Simulation summary

Formula; Symmetry; System; Theory; Remark; Result
cubic RuLaLi2O6; Fm-3m; -; PBEsol; -; density of states within about 0.2 eV of the Fermi level 0.376 states/eV per atom
rhombohedral InPdPt2Mg4; R-3m; -; PBEsol; -; "density of states within about 0.2 eV of the Fermi level 0.274 states/eV per atom; shear modulus (Hill average) 34.22 GPa; Young's modulus (Hill average) 92.12 GPa; elastic constant C11 171.1 GPa; elastic constant C12 77.51 GPa; elastic constant C13 54.51 GPa"
orthorhombic Zr4P3O; Cmmm; applied [001]–[010] shear of +3.6%; HSE06; -; computed band gap 0.00 eV
orthorhombic Pb4SSeTe2; Imma; applied [010]–[001] shear of +4.5%; r2SCAN; -; computed smallest direct gap 0.620 eV
triclinic C14H4Br10; P-1; P = 3 GPa; rVV10; -; mean electron mass 0.60 electron masses
orthorhombic GeIF3; Cmc21; P = 3 GPa; HSE06+D3; -; volume 19.4 Å³ per atom
orthorhombic W3SiC; Cmcm; -; optB88-vdW; -; density of states within about 0.2 eV of the Fermi level 0.667 states/eV per atom
rhombohedral Rh6V7; R-3m; -; r2SCAN; doubtful; volume 14.2 Å³ per atom